{"formula": "dhcp Pr", "xc": "r2SCAN", "plasma frequency [eV]": 4.07, "rms Fermi velocity [×10⁵ m/s]": 4.30, "resistivity times mean free path [×10⁻¹⁶ Ω m²]": 13.5, "lowest plasma frequency [eV]": 3.84, "highest plasma frequency [eV]": 4.50, "resistivity times mean free path along best axis [×10⁻¹⁶ Ω m²]": 12.2}
{"formula": "Cu₃Ti₄O₁₂", "sg": "Im3̄, #204", "xc": "r2SCAN", "plasma frequency [eV]": 1.71, "rms Fermi velocity [×10⁵ m/s]": 2.19, "resistivity times mean free path [×10⁻¹⁶ Ω m²]": 37.6, "spin polarisation of current [%]": 99}
{"formula": "TiZnAl₆", "sg": "P4/mmm, #123", "xc": "r2SCAN", "plasma frequency [eV]": 4.66, "rms Fermi velocity [×10⁵ m/s]": 5.64, "resistivity times mean free path [×10⁻¹⁶ Ω m²]": 14.0, "lowest plasma frequency [eV]": 4.45, "highest plasma frequency [eV]": 5.07, "resistivity times mean free path along best axis [×10⁻¹⁶ Ω m²]": 12.1}
{"formula": "Y8C3OSe3", "sg": "R-3m", "xc": "r2SCAN", "plasma frequency [eV]": 2.72, "rms Fermi velocity [×10⁵ m/s]": 4.18, "resistivity times mean free path [×10⁻¹⁶ Ω m²]": 29.9, "lowest plasma frequency [eV]": 2.06, "highest plasma frequency [eV]": 3.00, "resistivity times mean free path along best axis [×10⁻¹⁶ Ω m²]": 24.7}
{"formula": "Y3Ag5Zn6", "sg": "Immm", "xc": "r2SCAN", "plasma frequency [eV]": 4.08, "rms Fermi velocity [×10⁵ m/s]": 5.34, "resistivity times mean free path [×10⁻¹⁶ Ω m²]": 16.8, "lowest plasma frequency [eV]": 3.24, "highest plasma frequency [eV]": 4.89, "resistivity times mean free path along best axis [×10⁻¹⁶ Ω m²]": 12.0}
{"formula": "YAu₅", "sg": "Cm, #8", "xc": "r2SCAN", "plasma frequency [eV]": 3.51, "rms Fermi velocity [×10⁵ m/s]": 4.21, "resistivity times mean free path [×10⁻¹⁶ Ω m²]": 18.8, "lowest plasma frequency [eV]": 3.32, "highest plasma frequency [eV]": 3.66, "resistivity times mean free path along best axis [×10⁻¹⁶ Ω m²]": 16.8}
{"formula": "ScTaCr₄", "sg": "F4̄3m, #216", "xc": "r2SCAN", "plasma frequency [eV]": 3.96, "rms Fermi velocity [×10⁵ m/s]": 4.47, "resistivity times mean free path [×10⁻¹⁶ Ω m²]": 14.7}
{"formula": "YSc₂Ag", "sg": "Pnma, #62", "xc": "r2SCAN", "plasma frequency [eV]": 1.21, "rms Fermi velocity [×10⁵ m/s]": 1.50, "resistivity times mean free path [×10⁻¹⁶ Ω m²]": 55.9, "lowest plasma frequency [eV]": 0.98, "highest plasma frequency [eV]": 1.43, "resistivity times mean free path along best axis [×10⁻¹⁶ Ω m²]": 41.1}
{"formula": "Mg₈RuAg₂", "sg": "C2/m, #12", "xc": "r2SCAN", "plasma frequency [eV]": 4.51, "rms Fermi velocity [×10⁵ m/s]": 6.16, "resistivity times mean free path [×10⁻¹⁶ Ω m²]": 16.2, "lowest plasma frequency [eV]": 3.14, "highest plasma frequency [eV]": 5.11, "resistivity times mean free path along best axis [×10⁻¹⁶ Ω m²]": 13.2}
{"formula": "BaMg₃Au₂", "sg": "P6/mmm, #191", "xc": "r2SCAN", "plasma frequency [eV]": 3.88, "rms Fermi velocity [×10⁵ m/s]": 5.58, "resistivity times mean free path [×10⁻¹⁶ Ω m²]": 20.3, "lowest plasma frequency [eV]": 2.94, "highest plasma frequency [eV]": 5.28, "resistivity times mean free path along best axis [×10⁻¹⁶ Ω m²]": 11.7}
{"formula": "Pd₃PtCu₄", "sg": "P4/mmm, #123", "xc": "r2SCAN", "plasma frequency [eV]": 6.26, "rms Fermi velocity [×10⁵ m/s]": 6.25, "resistivity times mean free path [×10⁻¹⁶ Ω m²]": 8.85, "lowest plasma frequency [eV]": 5.58, "highest plasma frequency [eV]": 6.57, "resistivity times mean free path along best axis [×10⁻¹⁶ Ω m²]": 7.61}
{"formula": "Ba₄Ag₃Sn", "sg": "Pmm2, #25", "xc": "r2SCAN", "plasma frequency [eV]": 2.29, "rms Fermi velocity [×10⁵ m/s]": 3.28, "resistivity times mean free path [×10⁻¹⁶ Ω m²]": 32.8, "lowest plasma frequency [eV]": 1.42, "highest plasma frequency [eV]": 2.78, "resistivity times mean free path along best axis [×10⁻¹⁶ Ω m²]": 23.2}
{"formula": "Pr₅Ga₃", "sg": "I4/mcm, #140", "xc": "r2SCAN", "plasma frequency [eV]": 2.12, "rms Fermi velocity [×10⁵ m/s]": 2.56, "resistivity times mean free path [×10⁻¹⁶ Ω m²]": 30.9, "lowest plasma frequency [eV]": 1.78, "highest plasma frequency [eV]": 2.68, "resistivity times mean free path along best axis [×10⁻¹⁶ Ω m²]": 21.8}
{"formula": "Ti2GaC", "sg": "R3m", "xc": "r2SCAN", "plasma frequency [eV]": 3.76, "rms Fermi velocity [×10⁵ m/s]": 5.28, "resistivity times mean free path [×10⁻¹⁶ Ω m²]": 18.7, "lowest plasma frequency [eV]": 1.43, "highest plasma frequency [eV]": 4.50, "resistivity times mean free path along best axis [×10⁻¹⁶ Ω m²]": 13.2}
{"formula": "BaCaCuSb₂", "sg": "Cmc2₁, #36", "xc": "r2SCAN+rVV10", "plasma frequency [eV]": 2.40, "rms Fermi velocity [×10⁵ m/s]": 3.53, "resistivity times mean free path [×10⁻¹⁶ Ω m²]": 31.7, "lowest plasma frequency [eV]": 1.59, "highest plasma frequency [eV]": 2.91, "resistivity times mean free path along best axis [×10⁻¹⁶ Ω m²]": 23.0}
{"formula": "La6Pt5", "sg": "C2/m", "xc": "r2SCAN", "plasma frequency [eV]": 2.95, "rms Fermi velocity [×10⁵ m/s]": 3.59, "resistivity times mean free path [×10⁻¹⁶ Ω m²]": 22.2, "lowest plasma frequency [eV]": 2.69, "highest plasma frequency [eV]": 3.13, "resistivity times mean free path along best axis [×10⁻¹⁶ Ω m²]": 19.6}